First-principles data

r2SCAN+rVV10 with HSE06 band edges gives the point defect Y(Cd) in CdIn4As4Se (R3m) a (0/+1) charge transition level above the VBM of 0.43 eV and a (0/+1) charge transition level below the CBM of 0.01 eV.

r2SCAN+rVV10 gives a random mixed crystal of (As0.9Sb0.1)2Te3 (R-3m) an average As–Te bond length of 2.93 angstrom and an average Sb–Te bond length of 3.05 angstrom.